We ran r2SCAN+D3(BJ) on HfTiSe4 (space group P2/m) (-2% biaxial strain in the (100) plane) (remark: without LO-TO splitting) and found that its top optical phonon is 288 cm⁻¹.

When strontium hafnium vanadium oxide (SrHfV2O8) (space group C2/m) (uniaxially strained by -1.5% along [001]) is calculated with PBEsol (remark: without LO-TO splitting), the top optical phonon is 963 cm⁻¹.

We ran PET-OMAD-S (machine-learned potential) on Cd5ZnS2Te4 (space group P3m1) (remark: without LO-TO splitting) and found that its top optical phonon is 296 cm⁻¹.

When magnesium zinc oxide (MgZnO2) (space group Cmmm) is calculated with PBEsol (remark: without LO-TO splitting), the top optical phonon is 590 cm⁻¹.

When scandium gallium aluminum nitride (ScGa2AlN4) (space group Amm2) is calculated with MACE-MPA-0 (machine-learned potential) (remark: without LO-TO splitting), the top optical phonon is 659 cm⁻¹.

When lutetium oxide (LuO3) (space group Cmcm) (+2% (001) biaxial strain) is calculated with r2SCAN (remark: without LO-TO splitting), the top optical phonon is 1180 cm⁻¹.

We ran HSE06+D3(BJ) on PO2 (space group Im-3) (remark: without LO-TO splitting) and found that its top optical phonon is 1502 cm⁻¹.

When Ge2SnS2Se (space group P3m1) is calculated with r2SCAN (remark: doubtful: it relaxed to a cell whose proportions differ from the given one's by over 8%; without LO-TO splitting), the top optical phonon is 273 cm⁻¹.